Calculated properties

compound  space group  theory  result
ZnMnIn<sub>2</sub>F<sub>6</sub>  Fm-3m, No. 225  r2SCAN+U  average on-site plus induced spin moment μ<sub>s</sub> per Mn 5 Bohr magnetons
beta-chromium orthophosphate  -  r2SCAN+U  average on-site plus induced spin moment μ<sub>s</sub> per Cr 3 Bohr magnetons
Y<sub>2</sub>CoPt  Amm2, No. 38  r2SCAN meta-GGA  average on-site plus induced spin moment μ<sub>s</sub> per Co 0.96 Bohr magnetons
TiCoGe  Pnma, No. 62  r2SCAN meta-GGA  average on-site plus induced spin moment μ<sub>s</sub> per Co 0.84 Bohr magnetons